Calculated properties

* Tl3Ni2PaO6 [#12]: r²SCAN+U magnetic moment per atom 0.00 μ_B/atom
* Gd2HfO5 [#15]: r2SCAN meta-GGA average QTAIM charge of Gd 2.14 e, average QTAIM charge of Hf 2.71 e, average QTAIM charge of O -1.40 e
* Ag4In5Ga [#12]: r2SCAN meta-GGA n(Ga 4s) per atom summed over filled states 1.4, centroid of the occupied Ga 4s PDOS (EF = 0) -5.83 eV, n(Ga 4p) per atom summed over filled states 2.2, centroid of the occupied Ga 4p PDOS (EF = 0) -3.61 eV
* Fe4NiRh [C2/m]: r2SCAN meta-GGA ħω_p 5.69 eV, rms Fermi velocity ⟨v_F²⟩^(1/2) 4.30 ×10⁵ m/s, interconnect figure of merit ρλ 9.16 ×10⁻¹⁶ Ω m², lowest free-carrier plasma energy 5.53 eV, largest principal value of ωp 5.96 eV, product of bulk resistivity and mean free path (ρ0λ) along the optimal axis 7.97 ×10⁻¹⁶ Ω m²
* LaTiTaGe2 [#119]: r2SCAN meta-GGA E_form -0.66 eV/atom
* CoAl2 [#189]: r2SCAN meta-GGA avg. Im ε_inter for λ from 800 to 2500 nm 31
* KAl3Si3O10(OH)2 [#9]: HSE06 hybrid DFT calculated lowest direct bandgap 6.74 eV, calculated energy gap including spin-orbit interaction 6.70 eV
* columbite CaNb2O6: r2SCAN meta-GGA shear modulus μ 54.8 GPa, E-modulus 141 GPa, Poisson's ratio 0.28, crystal density 4.72 g/cm3, modulus of hydrostatic compression 99.8 GPa, universal elastic anisotropy (AU) 0.45 [observed: density 4.7 g/cm³ (orthorhombic, single crystal, directly measured, not X-ray, direct density measurement)]
* Li2Pd3Al [#164]: r2SCAN meta-GGA closest Li–Pd contact distance 2.57 angstrom, closest Pd–Al contact distance 2.57 angstrom
* Ta2Fe3Ir [#194]: r2SCAN meta-GGA Im ε_inter at ħω = 3 eV 17, Im ε_inter at ħω = 5 eV 11
* Mg2PtNpO8 [#65]: r2SCAN meta-GGA Pt 5d contribution to N(EF) in states per eV per Pt atom 0.29, Np 6d contribution to N(EF) in states per eV per Np atom 0.004, Np 5f contribution to N(EF) in states per eV per Np atom 1.99, O 2p contribution to N(EF) in states per eV per O atom 0.082
* RbY2AgSe4 [#63]: r²SCAN+rVV10 closest Ag–Se contact distance 2.58 angstrom, closest Y–Se contact distance 2.86 angstrom, closest Rb–Se contact distance 3.25 angstrom
* Ca2GeO4 [#14]: r2SCAN meta-GGA elastic stiffness C46 -9.6 GPa
* Ge2SbTe4 [C2/m]: r²SCAN+rVV10 average QTAIM charge of Ge 0.43 e, average QTAIM charge of Sb 0.58 e, average QTAIM charge of Te -0.36 e
* K3PuF6 [P21/c]: r²SCAN+U unsigned on-site spin magnetic moment (Pu, w/ SOC) 4.22 μ_B, net spin magnetic moment including spin–orbit interaction 4.86 μB per formula unit
* Ga(OH)3 [R-3]: r2SCAN meta-GGA closest O–H contact distance 0.98 angstrom, closest Ga–O contact distance 1.96 angstrom